DFT results

With PBE0-D3(BJ)/SMD//B3LYP-D4, we obtain for the aqueous reaction SiF3(SnH3) + H2O → SiF3(OH) + SnH4 (undissociated molecules at 1 mol/L in pure water, no explicit solvent) (remark: checked against only a few measurements) a Gibbs energy of reaction at 25 °C of -83.3 kJ/mol.

Calculations on the aqueous reaction Si(OH)3(CH=CH2) + H2O → CH2(=CH2) + Si(OH)4 (un-ionized molecules at 1 M in pure water, without explicit solvation) with ωB97M-V/SMD//B3LYP-D4 (remark: checked against only a few measurements) yield a Gibbs energy of reaction at 25 °C of -103.3 kJ/mol and an electronic energy of reaction of -91.2 kJ/mol.

Calculations on the reaction HF + SiH$_{2}$(SiH$_{3}$)$_{2}$ → SiHF(SiH$_{3}$)$_{2}$ + H$_{2}$ in aqueous solution (un-ionized molecules at 1 M in pure water, without explicit solvation) with LC-ωPBE-D3(BJ)/SMD//B3LYP-D4 (remark: checked against only a few measurements; the continuum hydrates HF too weakly) yield a Gibbs energy of reaction at 25 °C of -67.9 kJ/mol.

With LC-ωPBE-D3(BJ)/SMD//B3LYP-D4, we obtain for the aqueous reaction H2O2 + [Si(OH)3(OIn(OH)3)]⁻ → [In(OH)3(OOH)]⁻ + Si(OH)4 (un-ionized molecules at 1 M in pure water, without explicit solvation) (remark: checked against only a few measurements) a Gibbs energy of reaction at 25 °C of 25.5 kJ/mol.